Computed values

Compound	Symmetry	System	Functional	Remark	Result
clean ruthenium (0001) surface	-	ordered monolayer of the phosphonic acid C11H25O3P (R-PO(OH)2 → RPO3H* + ½ H2, R = undecyl), 3.17 molecules per nm², 1 per cell	r²SCAN+rVV10 on rev-vdW-DF2 geometries	this kind of calculation missed its lab check; such changes were mostly too negative	change in work function after coating (Δφ) -2.26 eV
the reaction Al(N(CH3)2)2* → Al(N(CH3)2)* + N(CH3)2* on Al/Sc-terminated Al3Sc(111)	-	-	optB88-vdW//rev-vdW-DF2	the same calculation in rev-vdW-DF2 missed its lab check	E_a from the adsorbed reactant 0.74 eV
methylated a-SiO2 (SiOCH model) with 2.8 Si-CH3 and 1.4 OH per nm²	-	reaction Ru(acac)2(CO)2 → Ru(acac)2(CO)* + CO (Ru(acac)2(CO)2 = bis(acetylacetonato)dicarbonylruthenium), 1.45 nm² cell	optB88-vdW//r²SCAN+rVV10	not checked against measurements; one patch of a glass that a learned potential made; the slab may have a lower form	reaction energy from the separated reactants to the adsorbed products 0.06 eV; overall energy change of reaction from isolated reactants to isolated products 0.38 eV; reaction energy for desorption of the gaseous product 0.32 eV
the gas-phase reaction AlMe2(acac) → AlMe2 + acac	-	acac: acetylacetonato	a collision-limit estimate on CCSD(T)//PBE0-D3(BJ)	not checked against measurements	maximum possible log10 k∞ at 200 °C, k∞ in s⁻¹ -42.5; maximum possible log10 k∞ at 300 °C, k∞ in s⁻¹ -31.5; maximum possible log10 k∞ at 400 °C, k∞ in s⁻¹ -23.7
bilayer 3R-WS2 with stacking sequence AbA-BcB from bottom to top	-	sites lettered from the bottom, anions in capitals, doped by two symmetric gates, carriers at 300 K, atoms held fixed	rev-vdW-DF2 with spin-orbit coupling	not checked against measurements; rough if the carriers fill a light pocket	Fermi energy minus valence-band-edge energy at a sheet hole density of 3×10¹³ cm⁻² -73 meV; Fermi energy minus valence-band-edge energy at a sheet hole density of 1×10¹³ cm⁻² -11 meV; Fermi energy minus valence-band-edge energy at a sheet hole density of 0.3×10¹³ cm⁻² 29 meV; Fermi energy minus conduction-band-edge energy for a 2D electron concentration of 0.3×10¹³ cm⁻² -56 meV; Fermi energy minus conduction-band-edge energy for a 2D electron concentration of 1×10¹³ cm⁻² -20 meV; Fermi energy minus conduction-band-edge energy for a 2D electron concentration of 3×10¹³ cm⁻² 24 meV
vacant O site near the boundary between non-crystalline ZrO2 and non-crystalline SiO2	-	1.2 Å into the amorphous ZrO2 from interface 1, total charge 0, reaction: the O vacancy + H2 → 2 H on its cations	r²SCAN+rVV10 + transition-state theory with a kT/h prefactor	one path at one site in one model; the bonds that change differ from those named; the H2 is bound to the site; may include a change elsewhere in the stack; not checked against measurements	log10(k_rev/s⁻¹) with zero-point energy correction at 125 °C -7.5; log10(k_rev/s⁻¹) with zero-point energy correction at 400 °C 1.1
the reaction TaBr* + H* → Ta* + HBr* on N-terminated ε-TaN(10-11)	-	-	r²SCAN+rVV10//rev-vdW-DF2	the same calculation in rev-vdW-DF2 missed its lab check; a much lower path may exist; no saddle, and the path may rise further	maximum energy along the proposed reaction path, relative to the separately adsorbed reactants 4.45 eV
a-InGaZnO4:F_i	-	at a site where it rests at charge -1 as a fluoride ion, with F bonded to In at 2.10 Å, In at 2.23 Å, Fermi level at the conduction band minimum, against ½F2	r²SCAN	a learned potential made the glass; not checked against measurements; one site in one model	charged-state formation energy (q = -1) -3.23 eV
bare Cu(111) surface	-	O atom (bonded to C; one of 4 alike) of intact adsorbed W(CO)6, coverage 1.14 per nm²	r²SCAN on r²SCAN+rVV10 geometries	at best metastable, as a reacted form is lower; a charge-transfer final state, so the main line may lie higher	net Bader charge of the core-ionized oxygen atom, core-hole charge included -0.72 e; adsorbate's uptake of Bader electrons in response to core ionisation (overstates the charge transfer) 0.87
orthorhombic CoYSi2	Cmcm, no. 63	r2SCAN structure, axes c < a < b	HSE06	-	areal ballistic conductance for transport normal to the (001) plane 0.745 ×10¹⁵ S/m²; areal ballistic conductance for transport normal to the (100) plane 0.624 ×10¹⁵ S/m²; areal ballistic conductance for transport normal to the (010) plane 0.306 ×10¹⁵ S/m²; areal ballistic conductance for transport normal to the (110) plane 0.613 ×10¹⁵ S/m²; areal ballistic conductance for transport normal to the (101) plane 0.689 ×10¹⁵ S/m²; areal ballistic conductance for transport normal to the (011) plane 0.730 ×10¹⁵ S/m²
the reaction CH3CH2CH* → CH3CH2C* + H* on Ir(211)	-	-	harmonic transition-state theory on optB88-vdW//rev-vdW-DF2	the same calculation in rev-vdW-DF2 missed its lab check on barriers	decadic logarithm of the forward rate coefficient in s⁻¹ at 200 °C 10.2; decadic logarithm of the forward rate coefficient in s⁻¹ at 300 °C 10.7; decadic logarithm of the forward rate coefficient in s⁻¹ at 400 °C 11.1; log10(k_rev/s⁻¹) at 300 °C, per site at unit coverages 5.7
amorphous In-Ga-Zn-O (In:Ga:Zn = 3:1:2)	-	Zn atom (bonded to 4 O; to 5 O without the defect; 3.53 Å from the defect) at an O vacancy (charge +2; the missing O was bonded to 2 In and 1 Ga; nearest metals In at 2.2 Å, In at 2.5 Å, Ga at 3.0 Å, Ga at 3.1 Å and In at 3.3 Å)	LAK on r²SCAN geometries	such values missed their lab check; a learned potential made the glass; includes a lasting rearrangement of the glass	⁶⁷Zn quadrupole coupling constant (C_Q) -27.8 MHz
wurtzite aluminum nitride	-	O at an interstitial site, neutral, 1e20 defects/cm³, 300 K, relaxation-time approximation	HSE06 (partly with r²SCAN force constants) + T-matrix and Boltzmann transport	the same calculation in r2SCAN missed its lab check	phonon frequency f_50 at 50% of the accumulated κ_ph 3.6 THz; phonon MFP at 50% thermal conductivity accumulation 460 nm
the reaction CH2C* → CHC* + H* on Si-terminated TiSi(210) (axes b < c < a)	-	-	harmonic transition-state theory on optB88-vdW//rev-vdW-DF2	the same calculation in rev-vdW-DF2 missed its lab check on barriers	decadic logarithm of the forward rate coefficient in s⁻¹ at 200 °C 2.6; decadic logarithm of the forward rate coefficient in s⁻¹ at 300 °C 4.4; decadic logarithm of the forward rate coefficient in s⁻¹ at 400 °C 5.7; log10(k_rev/s⁻¹) at 300 °C, per site at unit coverages 7.1
*AlH(CH3)2 + *TiI4 → *AlH(CH3)2I + *TiI3 on Al-terminated Al3Ti(110)	-	-	harmonic transition-state theory on rev-vdW-DF2	this method missed its lab check on barriers; a bond is so stretched that an adsorbate may be little more than its pieces	log10(k_rev/s⁻¹) at 300 °C, per site at unit coverages 9.9
bixbyite yttrium oxide	-	N–Ge complex (N_O–Ge_Y), charge +4, C1 symmetry, local vibrational mode: the 3rd highest of 4 found about its light atoms	r²SCAN	its lab check passed, but had no case like this	mode frequency (harmonic) 682 cm^-1; harmonic LVM frequency (defect nitrogen as ¹⁵N instead of ¹⁴N) 676 cm^-1; harmonic frequency with ¹⁸O substituted for ¹⁶O at a nearby O site 660 cm^-1
a-Al2O3 slab with 7.2 surface OH per nm²	-	reaction O-H* + SiH2Cl2 → O-SiH2Cl* + HCl, 1.11 nm² cell, gas at 10 Pa	transition-state theory on HSE06-D3(BJ)//r²SCAN+rVV10	r2SCAN+rVV10 missed its lab check on sticking probabilities; includes a surface proton's move; one patch of a glass that a learned potential made; other bonds change too; the saddle covers only part of the step; the slab has a lower form	activation energy of the reaction from the adsorbed state, from the local Arrhenius slope at 250 °C 0.19 eV; log k (base 10, k in s⁻¹) for the surface reaction from the adsorbed state at 250 °C 10.9
polar o-ZrO2 with 6.25% of the cations replaced by Ce	-	(001) film at +3% biaxial strain, one quasi-random Zr30Ce2O64 cell	LDA	not checked against measurements	mean static dielectric constant at fixed strain 29.5; static relative permittivity ε_r along the film normal at constant strain 30.2; tr(ε_∞)/3 5.67; long-axis (a) static dielectric constant, strain-clamped 24.3; ε_22(0), electronic plus ionic, at fixed strain 34.1; ε_33^S (static, polar axis c) 30.2
threefold-coordinated Si atom with one dangling bond and three Si neighbours, near the interface between SiO2 and Si(001)	-	0.7 Å into the Si from interface 2, total charge 0, reaction: Si• + H2 → Si-H + H	HSE06 + transition-state theory with a kT/h prefactor	one path at one site in one model; the released atom ends up bonded, not free; an end point may not be fully relaxed; more than one step, with one saddle converged; this method missed its lab check	log₁₀ of the forward reaction rate (s⁻¹) including zero-point energy at 125 °C -0.5; log₁₀ of the forward reaction rate (s⁻¹) including zero-point energy at 400 °C 5.2
dissociative electron ionisation of an isolated IrO2I2 molecule giving neutral IrOI2, O⁺ and 2 outgoing electrons	-	-	CCSD(T)//ωB97X-D3(BJ)	not checked against measurements; some of this molecule's thresholds have a large triples correction	thermochemical onset at 0 K 16.97 eV
gas-phase reaction Al(N(CH3)2)2(iPr-amd) → Al(CH3CH(CH3)NC(CH2)NCH(CH3)CH3)(N(CH3)2) + HN(CH3)2	-	iPr-amd: N,N'-diisopropylacetamidinate	transition-state theory on ωB97M-V//PBE0-D3(BJ) with Lindemann falloff	this method missed its lab check on main-group rates; the saddle lies below the separated products	log10 k (s⁻¹) at 300 °C in 100 Pa N2 -4.3
gas-phase dissociative ionization e⁻ + AsH2(SiMe3) → AsH(SiMe3) + H⁺ + 2 e⁻	-	-	PBE0-D3(BJ)//ωB97X-D3(BJ)	not checked against measurements	thermochemical onset at 0 K 16.67 eV
one Ir atom on free-standing monolayer 1H-MoSe2 with one Mo vacancy	-	-	RPBE on r²SCAN+rVV10 geometries	the same calculation in r2SCAN+rVV10 missed its lab check	binding energy at the global-minimum site with respect to the free atom, positive if bound 8.96 eV; energy at the penetration transition state, referenced to the free atom -4.82 eV; relative energy of the deepest site (zero: adatom on pristine sheet) -6.77 eV; transition-state energy for passing through the sheet, relative to an adatom on the pristine sheet -2.63 eV
perovskite SrTiO3 with 3 Zr for Ti in 8 formula units	-	one quasi-random cell, stress-free, space group P1, pseudocubic axes a ≤ b ≤ c, single domain at 0 K and fixed strain	LDA	the same calculation in r2SCAN+rVV10 missed its lab check; seems to include a switch that may be irreversible; the cell is polar, so this may be a frozen ferroelectric's response; omits the quantum motion that keeps real SrTiO3 non-polar	effective k value along c over ±1 MV/cm 124; induced polarization at 1 MV/cm in the stiffer direction along the c axis 5.90 μC cm⁻²; volumetric energy density stored at a c-axis bias of 1 MV/cm of the stiffer polarity 2.89 J/cm³; induced polarization at 1 MV/cm in the softer direction along the c axis 15.84 μC cm⁻²; capacitive energy density at a c-axis field of 1 MV/cm (dielectrically softer polarity) 4.80 J/cm³